| Crystal | Symmetry | Case | Method | Remark | Result |
|---|---|---|---|---|---|
| rhombohedral AlLaO3 | R-3c | W_Al, 1/8 substitution | MS-PBEl | - | net spin magnetization integrated over the cell 3.001 Bohr magnetons |
| IrFeLaSi2 | I-4m2 | - | PET-OMat-S (machine-learned potential) | without LO-TO splitting | ω_max(Γ) 405 cm⁻¹ |